Ga2Al2B3P7 [I-4m2], on the lattice of Ga2Al2B3As7 / r2SCAN0+SOC / computed band-gap energy: 2.5 eV
anti-CdI2-type Ti2O, uniaxial strain ε = +2% along [1-100] / r2SCAN / computed band-gap energy: 0.0 eV